First-principles data

crystal; symmetry; system; functional; remark; result
Y2IrGe; P21/m; -; optB88-vdW; -; D(E) averaged from about 0.2 eV below to about 0.2 eV above E_F 0.757 states/eV per atom
Ru2Al3; I4/mmm; Pt substituting for Ru, 1 in 10; PET-MAD-S 1.6 (machine-learned potential); -; substitutional energy -0.88 eV
ScHf2N3; P-3m1; -; rev-vdW-DF2; -; D(E) averaged from about 0.2 eV below to about 0.2 eV above E_F 0.252 states/eV per atom
KH2MnPO5(100) slab; Pmn21; 11.3 Å film; rSCAN; "not the ground state; doubtful: it includes the strain energy of another functional's geometry"; E_surf 0.52 J m-2
CaY2O2(100) slab; I4/mmm; 3.9 Å film; r2SCAN meta-GGA; -; E_surf 0.79 J m-2
BaSr2Ti3O9; P4/mmm; neutral Sr vacancy, 30-atom cell; WC; doubtful: the moment doesn't fit the electron count, so bands are partly filled on this k-mesh; "net spin magnetization integrated over the cell 1.714 Bohr magnetons; largest on-site spin moment 0.155 Bohr magnetons"
Ti2Rh4Ni2B; I4/mmm; substitutional vanadium impurity at the Ti site, 1 in 8; r2SCAN meta-GGA; -; "unit-cell parameter a 5.543 Å; cell parameter along the c axis 7.358 Å; doped-site bond distance d_avg, averaged over the 12 nearest neighbours 2.685 Å; ΔV/V (per-atom volumes) -0.346 %"
TiNb2V3N6; P1; neutral N vacancy (site 4 of 6), 36-atom cell; r2SCAN meta-GGA; -; D(E) averaged from about 0.4 eV below to about 0.4 eV above E_F 0.557 states/eV per atom
RhAg8(001) slab; I4/mmm; 8.1 Å film; r2SCAN+SOC; -; calculated bandgap 0.00 eV
Sc3AsSe2; C2/m; -; r2SCAN meta-GGA; -; incompressibility 87 GPa
zincblende gallium(III) nitride; F-43m; substitutional Cr impurity at the Ga site, 3.7% Cr; mBEEF; -; "net spin magnetization integrated over the cell 2.933 Bohr magnetons; largest on-site spin moment 2.805 Bohr magnetons"
K3LaF6(010) slab; C2/m; 13.3 Å film; DFT (PBEsol); -; E_surf 0.23 J m-2
La8SbPTe6; C2/m; -; DFT (PBEsol); -; "D(E) averaged from about 0.4 eV below to about 0.4 eV above E_F 0.578 states/eV per atom; enthalpy of mixing ΔH_mix from the R-3m end members La4PTe3 and La4SbTe3 5.206 meV/atom"
MoWCo3Pt4; Cm; -; DFT (PBEsol); -; "W–neighbour distance averaged over the 12 closest atoms 2.666 Å; Mo–neighbour distance averaged over the 12 closest atoms 2.668 Å"
Ga5Ge; Cmmm; (010) surface, 17.9 Å film; SG4; -; D(E) averaged from about 0.2 eV below to about 0.2 eV above E_F 0.401 states/eV per atom
B2 cobalt aluminide; Pm-3m; substitutional As impurity at the Al site, 12.5% As; PBEsol+DMFT; -; "largest screened d-shell local moment in the paramagnetic phase 0.264 Bohr magnetons; largest equal-time local magnetic moment of any d shell 1.331 Bohr magnetons"